- Sb1 Sn1 Ti1 (Fddd, orthorhombic): r2SCAN meta-GGA E_form -0.33 eV/atom
- Cd2 S2 Se1 Zn1 (Cmc21, orthorhombic): DFT (PBEsol) E_form -0.65 eV/atom
- Al1 As6 Ga5 In2 Sb2 (Fmm2, orthorhombic): r2SCAN meta-GGA E_form -0.37 eV/atom
- Ba1 Bi2 Li2 Sr1 Te6 (Pm, monoclinic): r2SCAN meta-GGA E_form -1.07 eV/atom
- zinc monoselenide (R3m, rhombohedral): rMS-RPBEl (remark: doubtful: it includes the strain energy of another functional's geometry) E_form -0.61 eV/atom; vs lab value: ZnSe (F-43m): formation enthalpy -163 kJ/mol (298 K)
- V2NAs (P63/mmc): DFT (PBEsol) E_form -0.89 eV/atom
- Hg1 Pd1 (P213, cubic): MS-PBEl (remark: doubtful: it includes the strain energy of another functional's geometry) E_form -0.12 eV/atom; vs lab value: Hg1 Pd1 (P4/mmm): formation enthalpy -11.3 kcal/mol
- ordered Cd0.5Hg0.5Te (P3m1, trigonal): HSE06 hybrid DFT E_form -0.43 eV/atom
- Pb5 S4 Se4 Sn3 (Pmm2, orthorhombic): DFT (PBEsol) E_form -0.50 eV/atom
- K4InBr5 (I4/m): DFT (PBEsol) E_form -1.62 eV/atom
- Ir1 K1 S2 (R3m, rhombohedral): r2SCAN-L (remark: doubtful: it includes the strain energy of another functional's geometry) E_form -0.84 eV/atom
- In4 Nb2 O16 P1 V1 (Imm2, orthorhombic): HSE06 hybrid DFT E_form -2.20 eV/atom
- In2Ga2Se3Te (Pm): PET-OMAD-S+D3(BJ) (machine-learned potential) E_form -0.38 eV/atom
- Ag1 Ga2 Pt2 (P4/mbm, tetragonal): r2SCAN+SOC E_form -0.49 eV/atom
- Fe1 Ni8 Pt2 (C2/m, monoclinic): HSE06 hybrid DFT (remark: doubtful: it includes the strain energy of another functional's geometry) E_form -0.18 eV/atom
- Sr4 Zn1 (I4/m, tetragonal): r2SCAN meta-GGA E_form -0.05 eV/atom
- Al5 Cu3 Ru2 (C2/m, monoclinic): HSE06 hybrid DFT E_form -0.46 eV/atom
- Hg1 Pb5 Se6 (C2/m, monoclinic): BEEF-vdW (remark: doubtful: it includes the strain energy of another functional's geometry) E_form -0.47 eV/atom
- Co5 Cu1 Ti2 (I4/mmm, tetragonal): r2SCAN meta-GGA (remark: doubtful) E_form -0.16 eV/atom
- magnesium orthostannate (Cmc21, orthorhombic): DFT (PBEsol) E_form -2.31 eV/atom
- Ru2CuAl3 (P4/mmm): HSE06 hybrid DFT (remark: doubtful: it includes the strain energy of another functional's geometry) E_form -0.74 eV/atom
- V3GaC (Cmcm): r2SCAN meta-GGA E_form -0.51 eV/atom
- YbHg2 (P6/mmm): GAM (remark: doubtful: it includes the strain energy of another functional's geometry) E_form -0.03 eV/atom
- C1 Cs1 (Pnma, orthorhombic): r2SCAN meta-GGA E_form 0.12 eV/atom
- Al1 Ga1 S2 Se1 (Cm, monoclinic): DFT (PBEsol) E_form -0.81 eV/atom
- Ir2 Ru1 Y4 (R-3m, rhombohedral): HSE06 hybrid DFT (remark: doubtful: it includes the strain energy of another functional's geometry) E_form -0.75 eV/atom
- Cd1 Co1 Mn1 Si1 (P4mm, tetragonal): MACE-MPA-0 (machine-learned potential) E_form -0.16 eV/atom
- Ag1 Pd1 Zr4 (P4/mmm, tetragonal): SevenNet-l3i5 (machine-learned potential) E_form -0.30 eV/atom
- Cl2 I2 Mg1 Rb2 (I4/mmm, tetragonal): mBEEF (remark: doubtful: it includes the strain energy of another functional's geometry) E_form -1.92 eV/atom
- Au1 Nb5 (Cmmm, orthorhombic): SevenNet-l3i5 (machine-learned potential) E_form 0.00 eV/atom
- HgZn4Se3STe (Pm): optB88-vdW (remark: doubtful: it includes the strain energy of another functional's geometry) E_form -0.58 eV/atom
- VNi2Ge (P21/m): r2SCAN-L (remark: doubtful: it includes the strain energy of another functional's geometry) E_form -0.20 eV/atom